Calculated properties

Crystal	Space group	Case	Theory	Result
Mg3Al2P4	C2/c, monoclinic	at 3 gigapascals	DFT-PBEsol	median of the optical transition energies 4.250 eV
BaAgAsO4	P-42c, tetragonal	keeping the BaAgPO4 lattice	DFT (r2SCAN)	median of the optical transition energies 9.727 eV
CsMgBiCl6	P312, trigonal	at 3 gigapascals	LAK	median of the optical transition energies 9.501 eV
LuAlB2O6	R-3, rhombohedral	under biaxial strain of +1.6% in the (0001) plane	DFT-PBEsol	median of the optical transition energies 11.04 eV; strain-induced change in total energy 5.846 meV atom⁻¹; direction-averaged in-plane stress σip (positive for tension) 6.421 GPa
ilmenite-type ZnGeO3	-	under biaxial strain of -1.5% in the (11-20) plane	DFT-PBEsol	median of the optical transition energies 9.519 eV; strain-induced change in total energy 4.877 meV atom⁻¹; direction-averaged in-plane stress σip (positive for tension) -5.027 GPa
Mg2SnSiAs4	I-4, tetragonal	under biaxial strain of +1% in the (100) plane	mTASK	median of the optical transition energies 5.396 eV
CdSc2SnO6	R3, rhombohedral	+1% axial strain along [0001] at fixed cross-section	DFT-PBEsol	median of the optical transition energies 7.372 eV; strain-induced change in total energy 0.662 meV atom⁻¹; axial stress under uniaxial loading (tensile positive) 2.186 GPa
CdZn3O4	R-3m, rhombohedral	under biaxial strain of -1% in the (0001) plane	DFT (r2SCAN)	median of the optical transition energies 7.773 eV; strain-induced change in total energy 2.234 meV atom⁻¹; direction-averaged in-plane stress σip (positive for tension) -3.181 GPa